Calculated properties

Within PBEsol, Cd substituting for In (site 1 of 2) in Sc4In3N7 in C2/m (1 in 6) (remark: doubtful: it includes the strain energy of another functional's geometry) is found to have a substitution energy E$_{sub}$ of 1.49 eV.
Within PBEsol, a Ti-on-Sc substitution (Ti$_{\mathrm{Sc}}$) (site 1 of 3) in AlN$_6$Sc$_5$ in C2/m, #12 (1 out of 10) is found to have a substitution energy E$_{sub}$ of 0.02 eV.
A Se-on-Sb substitution (Se$_{\mathrm{Sb}}$) in In$_3$P$_2$Sb in P3m1, #156 (1 out of 4) was studied in RPBE (remark: doubtful: it includes the strain energy of another functional's geometry), where its substitution energy E$_{sub}$ equals -0.68 eV.
Within PET-MAD-S 1.6 (machine-learned potential), a Se-on-P substitution (Se$_{\mathrm{P}}$) in As$_2$In$_4$PSb in P3m1, #156 (1 out of 4) is found to have a substitution energy E$_{sub}$ of -0.46 eV.
Si substituting for In in corundum-type In2O3 in R-3c (1 in 12) was studied in PBE+D3(BJ) (remark: doubtful: it includes the strain energy of another functional's geometry), where its substitution energy E$_{sub}$ equals -1.37 eV.
A Pt-on-Ru substitution (Pt$_{\mathrm{Ru}}$) in Ge$_2$NiRu in Pmn2$_1$, #31 (1 out of 8) was studied in PBEsol, where its substitution energy E$_{sub}$ equals -0.03 eV.
Within PBE, an As-on-C substitution (As$_{\mathrm{C}}$) (site 3 of 6) in C$_2$SiTa in P3m1, #156 (1 out of 18) (remark: doubtful: it includes the strain energy of another functional's geometry) is found to have a substitution energy E$_{sub}$ of 1.66 eV.
Within PET-OMat-S (machine-learned potential), Bi substituting for W in TiW2CN2 in P-6m2 (1 in 8) is found to have a substitution energy E$_{sub}$ of 7.61 eV.
A Si-on-Al substitution (Si$_{\mathrm{Al}}$) (site 2 of 2) in Al$_2$O$_8$SnZn$_3$ in Cm, #8 (1 out of 4) was studied in r2SCAN, where its substitution energy E$_{sub}$ equals 2.85 eV.
Within optB88-vdW, Ga substituting for Sn (site 1 of 2) in Sn2WMoS8 in Pmm2 (1 in 4) (remark: doubtful: it includes the strain energy of another functional's geometry) is found to have a substitution energy E$_{sub}$ of -0.31 eV.
Within r²SCAN+rVV10, a Pb-on-Al substitution (Pb$_{\mathrm{Al}}$) in AlB$_4$GaN$_6$ in Cm, #8 (1 out of 6) (remark: doubtful: it includes the strain energy of another functional's geometry) is found to have a substitution energy E$_{sub}$ of 10.43 eV.
Within r²SCAN+rVV10, Al substituting for Sn (site 2 of 2) in ZrSn2SSe5 in P3m1 (1 in 8) (remark: doubtful: it includes the strain energy of another functional's geometry) is found to have a substitution energy E$_{sub}$ of -0.30 eV.